Formula, Symmetry, System, Method, Formation energy ΔEf with the Fermi level at the center of the bandgap [eV]
CdSiP2, I-42d, "interstitial H, in the growth that favours it most", r2SCAN with HSE06 band edges, 1.48